| crystal | functional | remark | result |
|---|---|---|---|
| AlAs (110) deposited on LaFeO3 (100) | r2SCAN+rVV10 | - | interfacial work of separation 1.88 J/m2; shortest film–substrate distance 1.81 angstrom; interface dipole potential step ΔV 1.65 eV |
| 1T'-MoTe2 (001) deposited on SiGe (110) | r2SCAN+rVV10 | this method failed a lab check: work of separation | interfacial work of separation 0.34 J/m2 |
| Pt2Si (101) deposited on SiO2 (001) [I-42d] | r2SCAN+rVV10 | this method failed a lab check: work of separation | interfacial work of separation 1.60 J/m2 |
| KNO3 (11-20) deposited on HfS2 (0001) | r2SCAN+rVV10 | - | interfacial work of separation 0.20 J/m2; shortest film–substrate distance 3.04 angstrom; interface dipole potential step ΔV 0.05 eV |
| Bi2O2Te (101) deposited on trigonal La2O3 (01-11) | r2SCAN+rVV10 | - | interfacial work of separation 0.92 J/m2; shortest film–substrate distance 2.14 angstrom; interface dipole potential step ΔV 0.59 eV |
| P63/mmc NiAs(10-11) on P4/mmm MnPd(110) | r2SCAN+rVV10 | - | interfacial work of separation 2.86 J/m2; shortest film–substrate distance 2.47 angstrom; work function of the film minus that of the substrate 0.56 eV |
| Co2MnGe (110) deposited on YScO3 (001) | r2SCAN+rVV10 | this method failed a lab check: work of separation | interfacial work of separation 1.80 J/m2 |
| P63/mmc Ru(0001) on P6222 NbSi2(0001) | r2SCAN+rVV10 | - | interfacial work of separation 5.53 J/m2; shortest film–substrate distance 2.48 angstrom; work function of the film minus that of the substrate 0.96 eV |
| Cr (110) in contact with Mo-terminated MoC (0001) | r2SCAN+rVV10 | - | interfacial work of separation 4.61 J/m2; Wad (capped at 2γ_metal) 4.61 J/m2; contact angle 62 °; interfacial separation 2.33 angstrom |
| I4/mcm Mo5Si3(100) on P4/mmm BaNb4O6(001) | r2SCAN+rVV10 | - | interfacial work of separation 2.26 J/m2; shortest film–substrate distance 2.01 angstrom; work function of the film minus that of the substrate 1.05 eV |
| Au (111) in contact with AlF3 (10−10) | r2SCAN+rVV10 | this method failed a lab check: a work of adhesion's change between two substrates | interfacial work of separation 0.20 J/m2; Wad (capped at 2γ_metal) 0.20 J/m2; contact angle 147 ° |
| LaSeF (0001) deposited on GeSb2Te4 (0001) | r2SCAN+rVV10 | - | interfacial work of separation 0.24 J/m2; shortest film–substrate distance 3.20 angstrom; interface dipole potential step ΔV 0.02 eV |
| Re (0001) in contact with VB (101) | r2SCAN+rVV10 | - | interfacial work of separation 4.93 J/m2; Wad (capped at 2γ_metal) 4.93 J/m2; contact angle 57 °; interfacial separation 1.58 angstrom |
| Sr (111) in contact with TaN-terminated Ta2N (11−21) | r2SCAN+rVV10 | - | interfacial work of separation 1.75 J/m2; contact angle 0 °; interfacial separation 2.71 angstrom |
| Ag (110) deposited on triclinic HfZrO4 (101) [baddeleyite (-101)] | r2SCAN+rVV10 | this method failed a lab check: work of separation | interfacial work of separation 0.83 J/m2 |
| Ru (0001) in contact with LaOBr (001) | r2SCAN+rVV10 | this method failed a lab check: a work of adhesion's change between two substrates | interfacial work of separation 0.55 J/m2; Wad (capped at 2γ_metal) 0.55 J/m2; contact angle 146 ° |
| MgCl2 (0001) deposited on GaAs (110) | r2SCAN+rVV10 | - | interfacial work of separation 0.15 J/m2; shortest film–substrate distance 3.49 angstrom; interface dipole potential step ΔV -0.05 eV |
| F-43m GaSb(100) on Pbcn Rh2S3(100) | r2SCAN+rVV10 | - | interfacial work of separation 1.45 J/m2; shortest film–substrate distance 2.45 angstrom; interface dipole potential step ΔV -0.85 eV |
| Al3Sc(111) on TaB(111) (CrB structure) | r2SCAN+rVV10 | - | interfacial work of separation 3.28 J/m2; Wad (capped at 2γ_metal) 3.00 J/m2; contact angle 0 °; interfacial separation 1.91 angstrom |
| BiS2 (10-1) deposited on SrHfO3 (010) | r2SCAN+rVV10 | - | interfacial work of separation 0.91 J/m2; shortest film–substrate distance 2.24 angstrom; interface dipole potential step ΔV 1.27 eV |
| Ag (001) in contact with Sc-terminated ScB2 (11−21) | r2SCAN+rVV10 | - | interfacial work of separation 1.78 J/m2; Wad (capped at 2γ_metal) 1.78 J/m2; contact angle 68 °; interfacial separation 1.91 angstrom |
| Al(111) on B-ended AlB2(0001) (aluminium diboride structure) | r2SCAN+rVV10 | - | interfacial work of separation 2.62 J/m2; Wad (capped at 2γ_metal) 2.06 J/m2; contact angle 0 °; interfacial separation 1.99 angstrom |
| CuAlSe2 (110) deposited on CuBr (110) | r2SCAN+rVV10 | - | interfacial work of separation 0.74 J/m2; shortest cross-interface distance d_min 2.30 angstrom; interfacial dipole shift 0.18 eV |
| CdZnTe2 (100) [zincblende (110)] deposited on AlAs (110) | r2SCAN+rVV10 | - | interfacial work of separation 0.52 J/m2; shortest film–substrate distance 2.44 angstrom; interface dipole potential step ΔV 0.08 eV |